Simulation summary

crystal & space group & case & functional & remark & result \\
\hline
CdCl$_{2}$ (cadmium chloride) & #166 & two-dimensional (2D) nanosheet, 4 layers & DFT (LDA) & doubtful & direction-averaged hole mass m$_{h}$ (harmonic mean) 4.584 m_0 \\
In3TeSeS & Cm, monoclinic & - & DFT (LDA) & doubtful: the gap is so narrow that the bands may be inverted & direction-averaged hole mass m$_{h}$ (harmonic mean) 0.085 m_0 \\
GeBiSbSe$_{4}$ & #160 & - & rev-vdW-DF2 & - & direction-averaged hole mass m$_{h}$ (harmonic mean) 0.289 m_0 \\
Sn$_{2}$Pt$_{2}$Se$_{7}$S & - & two-dimensional (2D) nanosheet & DFT-PBEsol & - & direction-averaged hole mass m$_{h}$ (harmonic mean) 0.418 m_0; mixing energy relative to isostructural SnPtS$_{4}$ and SnPtSe$_{4}$ sheets 5.069 meV/atom \\
Ga$_{2}$AlInO$_{6}$ (gallium aluminum indium oxide) & #8 & - & WC & - & direction-averaged hole mass m$_{h}$ (harmonic mean) 3.303 m_0 \\
NaLaZnCd$_{3}$P$_{4}$ & #6 & - & DFT (LDA) & - & direction-averaged hole mass m$_{h}$ (harmonic mean) 0.201 m_0 \\
HfTiBr8 & P2 & - & PBE+D3(BJ) & doubtful & direction-averaged hole mass m$_{h}$ (harmonic mean) 1.183 m_0 \\
Hf$_{2}$Ti$_{2}$N$_{4}$BrCl$_{3}$ & #6 & - & PBE+D3(BJ) & doubtful & direction-averaged hole mass m$_{h}$ (harmonic mean) 0.448 m_0 \\
Sn2BiSb3Te8 & Pm & - & r²SCAN+rVV10 & - & direction-averaged hole mass m$_{h}$ (harmonic mean) 0.055 m_0 \\
CuAg$_{3}$Br$_{4}$ (copper silver bromide) & #215 & - & r²SCAN+D4 & - & direction-averaged hole mass m$_{h}$ (harmonic mean) 0.809 m_0; Voigt–Reuss–Hill shear modulus 1.69 GPa; aggregate Young's modulus Y (VRH) 5.01 GPa; highest Gamma-point phonon wavenumber of the calculated cell 153.9 1/cm; AgBr–CuBr mixing energy (F$\bar{4}$3m endmembers as reference) 2.057 meV/atom; ν$_{H}$ 0.478 \\
YInV$_{2}$O$_{8}$ (yttrium indium vanadium oxide) & #82 & - & r²SCAN+rVV10 & - & direction-averaged hole mass m$_{h}$ (harmonic mean) 2.320 m_0 \\
Cs2Pb2Cl3IBr2 & Pmm2 & - & DFT-PBE & - & direction-averaged hole mass m$_{h}$ (harmonic mean) 0.203 m_0 \\
Tl$_{3}$AsSeS$_{2}$ & #8 & - & DFT-PBEsol & - & direction-averaged hole mass m$_{h}$ (harmonic mean) 0.617 m_0; Voigt–Reuss–Hill shear modulus 9.58 GPa; aggregate Young's modulus Y (VRH) 25.43 GPa; highest Gamma-point phonon wavenumber of the calculated cell 345.2 1/cm; ν$_{H}$ 0.328; speed of sound (longitudinal, polycrystalline) 2.240 km/s \\
InTe (indium telluride) & #160 & two-dimensional (2D) nanosheet, 1 layer & DFT (LDA) & - & direction-averaged hole mass m$_{h}$ (harmonic mean) 3.400 m_0 \\
InGa$_{3}$Se$_{4}$ (indium gallium selenide) & #11 & - & PBEsol+D3(BJ) & - & direction-averaged hole mass m$_{h}$ (harmonic mean) 0.203 m_0 \\
HfPtSSe$_{3}$ & #6 & two-dimensional (2D) nanosheet, 2 layers & PBE+D3(BJ) & - & direction-averaged hole mass m$_{h}$ (harmonic mean) 0.541 m_0 \\